Simulation summary

We ran LAK on lanthanum palladium phosphide (LaPdP) (P6₃/mmc, #194) (r2SCAN-relaxed structure) and found that its product ρλ of resistivity and mean free path (constant mean free path, along a) is 63.8 ×10⁻¹⁶ Ω m², its product ρλ of resistivity and mean free path (constant mean free path, along c) is 189 ×10⁻¹⁶ Ω m² and its product ρλ of resistivity and mean free path (constant mean free path, from the conductivity's mean over directions) is 81.9 ×10⁻¹⁶ Ω m².